DFT results

Ge3Bi2Te6 (R3m, No. 160), pressure: 4 GPa
functional: DFT-r2SCAN
DOS near EF (about ±0.4 eV): 0.256 states/eV per atom

TaMo3Se6Te2 (Cm, No. 8)
functional: rev-vdW-DF2
DOS near EF (about ±0.4 eV): 0.341 states/eV per atom

Cs2NiRhS4 (P2/c, No. 13), uniaxial [010] strain of -3%, laterally clamped
functional: DFT-r2SCAN
DOS near EF (about ±0.4 eV): 0.295 states/eV per atom
DOS spin polarization near EF: 94.24 %
maximum spin magnetic moment on a single atom: 0.940 μ_B
E(ε) − E(0): 7.959 meV/atom
uniaxial normal stress (compression negative): -3.826 GPa

bixbyite-type Ni2O3
functional: DFT-PBEsol
DOS near EF (about ±0.4 eV): 0.652 states/eV per atom
DOS spin polarization near EF: -1.66 %
maximum spin magnetic moment on a single atom: 0.540 μ_B

VNb2Pt2S10 (P-3m1, No. 164)
functional: DFT (LDA)
DOS near EF (about ±0.4 eV): 0.421 states/eV per atom
DOS spin polarization near EF: 22.93 %
maximum spin magnetic moment on a single atom: 1.122 μ_B

Sr3V2Se7 (I4/mmm, No. 139), pressure: 3 GPa
functional: DFT-r2SCAN
DOS near EF (about ±0.4 eV): 0.558 states/eV per atom
DOS spin polarization near EF: 70.10 %
maximum spin magnetic moment on a single atom: 1.423 μ_B

Ga3Al5N7Sb (P3m1)
functional: LAK
DOS near EF (about ±0.4 eV): 0.069 states/eV per atom

Ba5V5O14 (P-3m1, No. 164), +1% biaxial strain parallel to (0001)
functional: DFT-PBEsol
DOS near EF (about ±0.4 eV): 0.398 states/eV per atom
DOS spin polarization near EF: 51.08 %
maximum spin magnetic moment on a single atom: 1.121 μ_B